Calculated properties

[HSE06-D3(BJ)//r2SCAN+rVV10 with a ωB97M-V cluster correction] H-passivated Si(001)-2×1, reaction SiH3CH3(g) + H* → SiH2CH3* + H2(g) (exchange with a surface group; the two bonds swap partners) at a surface Si atom, 2.36 nm² cell (remark: not checked against measurements): energy of adsorption of the unreacted species (exothermic taken as negative) = -0.31 eV, overall reaction energy ΔE (isolated reactants → isolated products) = -0.15 eV, energy of reaction with all products still adsorbed, relative to the isolated reactants = -0.21 eV, desorption energy of the gas-phase product = 0.06 eV
[r2SCAN+rVV10] α-cristobalite SiO2(101) surface with 4.9 single silanols/nm², etch step (*O)3Si(OH) + HCOOH(g) → (*O)2Si(OCHO)(OH) + *OH (HCOOH breaking the Si-O back bond), 1.63 nm² cell (remark: not checked against measurements): adsorption energy of the pre-reaction complex (negative if exothermic) = -0.85 eV, product energy relative to the separated reactants = 0.59 eV, reaction energy from separated reactants to product at the most favorable site found = -0.23 eV